Simulation summary

Calculations on Al$_2$Ge (P6$_3$/mmc) with rev-vdW-DF2 yield a calculated band gap of 0.0 eV.
Calculations on InAl$_3$AsBi$_3$ (Amm2) (cell parameters taken from InAl$_3$AsSb$_3$) with HSE06 yield a calculated band gap of 0.4 eV.
Calculations on GaNbO$_4$ (C2/m) (biaxially strained by +1.5% in the (001) plane, cell otherwise fixed) with HSE06 yield a calculated band gap of 5.0 eV.
Calculations on tetragonal Cu2HgSnTe4 (I-42m) with HSE06 yield a calculated band gap of 0.4 eV.
Calculations on MgHfPd2 (Fm-3m) (+3% biaxial strain in the (111) plane) with HSE06 yield a calculated band gap of 0.0 eV.
Calculations on Li$_2$LaAlO$_4$ (I$\bar{4}$2m) with HSE06 yield a calculated band gap of 6.6 eV.
Calculations on RbN$_3$ (R$\bar{3}$m) (cell parameters taken from KN$_3$) with evGW0@r2SCAN yield a calculated band gap of 7.1 eV.
With DSH, we obtain for InAl$_2$P$_3$ (I$\bar{4}$m2) (+3% axial strain in the [001] direction) a calculated band gap of 2.2 eV.